When cubic ZrC (100) on a tetragonal MoSi2 (001) substrate is calculated with r2SCAN+rVV10, the interfacial work of separation is 3.95 J m-2, the shortest nearest-neighbor distance across the interface is 1.90 Å and the contact potential difference V_CPD is -0.72 eV.
We ran r2SCAN on a NiSi2/GaN (000-1) Schottky junction and found that its interface energy per unit area is 1.32 J m-2.
We ran r2SCAN with HSE06 band edges on a TiSi/CdTe (001) Schottky junction (remark: this method failed a lab check: a barrier's change between two contacts on one III–V crystal; this method failed a lab check: a barrier's change between two nitrides or other such compounds on Si or Ge) and found that its Schottky barrier Φ_n is 0.66 eV and its Schottky barrier Φ_p is 0.59 eV.
We ran r2SCAN+rVV10 on the single-layer WSSe (S side down)/Sb (01-12) interface and found that its unrelaxed separation energy per unit area is 0.345 J m-2, its WF of the contact is 4.291 eV and its change in E_vac after adding the 2D layer is -0.586 eV.
When the cubic SrCl2 (111)/tetragonal SrAu2O4 (110) interface is calculated with r2SCAN+rVV10 with HSE06 band edges, the valence band offset ΔE_v (positive if lower in SrAu2O4) is -1.06 eV and the conduction band offset ΔE_c (positive if lower in SrAu2O4) is 2.46 eV.
We ran r2SCAN+rVV10 on cubic RbF (100) on a monoclinic PbTi3O7 (001) substrate and found that its interfacial work of separation is 1.00 J m-2, its shortest nearest-neighbor distance across the interface is 1.91 Å and its potential step due to the interface dipole is -2.39 eV.
We ran r2SCAN+rVV10 with HSE06 band edges on the single-layer GeSe/Ta2Se interface (remark: this method failed a lab check: a barrier's change between two contacts, against spectra) and found that its Schottky barrier Φ_n is 0.664 eV and its Schottky barrier Φ_p is 1.206 eV.
We ran r2SCAN on amorphous Zr0.8Si0.2O2 on GaN (remark: a learned potential made the glass) and found that its gate insulator density ρ_ins is 4.483 g/cm^3 and its insulator ε_∞ is 3.846.
When largely disordered AlIr deposited on a-ZrO2, interfacial oxygen 2 nm⁻² is calculated with r2SCAN with HSE06 band edges (remark: a learned potential made the glass; doubtful), the Schottky barrier Φ_p is 3.677 eV.
When Fm-3m Al(100) on F-43m TiPtGe(100) is calculated with r2SCAN+rVV10, the shortest nearest-neighbor distance across the interface is 2.43 Å and the potential step due to the interface dipole is 0.03 eV.
When the tetragonal CaMoO4 (112)/cubic BeS (110) interface is calculated with r2SCAN+rVV10 with HSE06 band edges, the valence band offset ΔE_v (positive if lower in BeS) is -2.40 eV and the conduction band offset ΔE_c (positive if lower in BeS) is -1.66 eV.
When P63/mmc Ti3Al(0001) on Fm-3m SrTe(100) is calculated with r2SCAN+rVV10 (remark: this method failed a lab check: work of separation), the interfacial work of separation is 1.32 J m-2.
When a Hf2Ni/AlN (000-1) Schottky junction is calculated with r2SCAN with HSE06 band edges (remark: this method failed its lab check), the Schottky barrier Φ_n is 0.99 eV and the Schottky barrier Φ_p is 4.62 eV.
We ran r2SCAN on largely disordered Zn3Os deposited on a-HfO2, interfacial oxygen 4.5 nm⁻² (remark: a learned potential made the glass) and found that its metal work function after separation from the dielectric is 5.013 eV.
When orthorhombic SrSi6N8 (100) covered by tetragonal MoSi2 (001) is calculated with r2SCAN+rVV10 with HSE06 band edges (remark: this method failed a lab check: a barrier's change between two metals on one substrate), the Schottky barrier Φ_n is 1.58 eV and the Schottky barrier Φ_p is 2.86 eV.
We ran r2SCAN with hybrid band edges on GaN with an a-Si0.6Hf0.4O1.45N0.36 overlayer (remark: a learned potential made the glass; this method failed a lab check: barrier for electrons) and found that its conduction band offset (CBO, Si0.6Hf0.4O1.45N0.36 minus GaN) is 2.65 eV.
When a ScNiSi/InAs (110) Schottky junction is calculated with r2SCAN with HSE06 band edges (remark: this method failed its lab check), the Schottky barrier Φ_n is -0.56 eV and the Schottky barrier Φ_p is 0.81 eV.
We ran r2SCAN on crystalline Ta3NbC4 on amorphous HfSiO4 with 7 O/nm² between them (remark: a learned potential made the glass) and found that its metal work function after separation from the dielectric is 5.032 eV.
When an YAs/AlGaN2 (0001) Schottky junction is calculated with r2SCAN, the interface energy per unit area is 1.38 J m-2.
When F-43m YNiSb(110) on I4mm BaSrTi2O6(100) [perovskite (110)] is calculated with r2SCAN+rVV10, the interfacial work of separation is 1.61 J m-2, the shortest nearest-neighbor distance across the interface is 1.97 Å and the potential step due to the interface dipole is -0.06 eV.
When the tetragonal Si3Ge (112) [diamond structure (110)]/cubic SiGe (110) interface is calculated with r2SCAN+rVV10 (remark: not checked against measurements), the valence band offset ΔE_v (positive if lower in SiGe) is -0.18 eV and the conduction band offset ΔE_c (positive if lower in SiGe) is -0.41 eV.
We ran r2SCAN+rVV10 with HSE06 band edges on tetragonal AgLaOS (001) covered by cubic ZrN (100) (remark: this method failed a lab check: a barrier's change between two metals on one substrate) and found that its Schottky barrier Φ_n is 0.29 eV and its Schottky barrier Φ_p is 2.11 eV.
When the cubic YN (100)/rhombohedral Ga2O3 (10-11) interface is calculated with r2SCAN+rVV10 with HSE06 band edges, the valence band offset ΔE_v (positive if lower in Ga2O3) is 3.32 eV and the conduction band offset ΔE_c (positive if lower in Ga2O3) is -0.25 eV.
We ran r2SCAN+rVV10 on cubic LaS (100) on a MAX-phase V2GaC (0001) substrate and found that its interfacial work of separation is 2.12 J m-2, its shortest nearest-neighbor distance across the interface is 2.46 Å and its contact potential difference V_CPD is -2.90 eV.